Formula & Case & Method & Al-N WBO (bond to leaving group) & IAO charge on the central Al atom [e] & Intrinsic atomic orbital (IAO) charge of the departing nitrogen [e] & Al–F Wiberg index for the newly created bond \\
\hline
aqueous Al–N cleavage intermediate of Al(OH)$_{2}$(H$_{2}$O)-NHAl(OH)$_{2}$(H$_{2}$O) (cluster model for AlN) with F⁻ as the attacking species & 3 further explicit waters, etchant at 1 mol/L, a path on which the metal first binds the new group; at this point: with the bond whole and a new group other than water on the metal & ωB97M-V/SMD//B3LYP-D4 & 0.46 & 1.57 & -1.06 & 0.56 \\